Computed values

Crystal  Space group  Functional  Remark  Result
monoclinic Pd6AgAu5  P2/m  r2SCAN meta-GGA  -  N(E_F) with SOC 0.51 per eV per atom
rhombohedral InHf2(PO4)3  R-3c  r2SCAN meta-GGA  -  electron density-of-states effective mass 8.5 mₑ; conduction band effective density of states N_c at room temperature 6.2e+20 per cm³; E_CB2 − E_CB1 0.00 eV; effective hole mass 11 mₑ; effective hole mass for density of states calculations 13 mₑ; effective density of states for holes at room temperature 1.2e+21 per cm³
rhombohedral ScNiGe2  R-3m  r2SCAN meta-GGA  -  E_form -0.57 eV atom⁻¹
La4SnBiSe2  P2/m  r2SCAN+rVV10  metallic, and in good metals electrons carry most of the heat  ratio of bulk modulus to shear modulus 1.78; longitudinal acoustic velocity 3.94 km s⁻¹; v_t 2.23 km s⁻¹; average speed of sound 2.48 km s⁻¹; Debye temperature θ_D 233 K; κ_min 0.46 W/mK
orthorhombic RbLiY2Se4  Cmcm  r2SCAN+rVV10  -  energy offset between the first and second valence bands 0.00 eV
hexagonal Ti2Mn3Ga  P6_3/mmc  r2SCAN meta-GGA  -  PDOS(E_F) of titanium 3d orbitals per eV per atom of Ti 1.15; PDOS(E_F) of manganese 3d orbitals per eV per atom of Mn 0.57; PDOS(E_F) of gallium 4s orbitals per eV per atom of Ga 0.035; PDOS(E_F) of gallium 4p orbitals per eV per atom of Ga 0.20
rhombohedral La2BiSb  R-3m  r2SCAN+rVV10  -  plasma energy ħω_p 1.03 eV; square root of the mean-square Fermi velocity 4.27 ×10⁵ m/s; bulk resistivity × electron mean free path 205 ×10⁻¹⁶ Ω m²; smallest principal plasma frequency 1.03 eV; plasma frequency along the direction where it is highest 1.04 eV; ρλ product along the best axis 205 ×10⁻¹⁶ Ω m²
tetragonal SrCa5Mg4  P4/mmm  r2SCAN meta-GGA  metallic, and in good metals electrons carry most of the heat  ratio of bulk modulus to shear modulus 1.66; longitudinal acoustic velocity 4.71 km s⁻¹; v_t 2.73 km s⁻¹; average speed of sound 3.03 km s⁻¹; Debye temperature θ_D 276 K; κ_min 0.53 W/mK
monoclinic C2H10Cl2N2  P2_1/c  r2SCAN+rVV10  -  effective mass of holes at 4° to the c-axis 0.98 mₑ; b-axis hole effective mass 2.7 mₑ; hole effective mass at 4° from the a* axis 2.9 mₑ
orthorhombic ScZr14Ta  Amm2  r2SCAN meta-GGA  -  N(E_F) with SOC 1.16 per eV per atom; cohesive energy with SOC 5.53 eV atom⁻¹
Tl2LaPuSe4  P2/m  r2SCAN+rVV10 shifted to the HSE06 gap  -  theoretical absorption onset energy minus bandgap 0.44 eV; threshold energy for direct absorption of 10 per micrometer 2.52 eV; α_dir(589 nm) 0.00 per μm; photovoltaic efficiency limit of a 0.5 μm film from direct optical transitions 10.5 %
rhombohedral PuHI2  R3m  r2SCAN+rVV10  -  Bader volume averaged over Pu sites 20.3 Å3; Bader volume averaged over H sites 7.8 Å3; Bader volume averaged over I sites 41.4 Å3